Within hybrid DFT (HSE06), TlBaBr3 (R-3) is found to have a theoretical minimum direct band gap of 4.35 eV.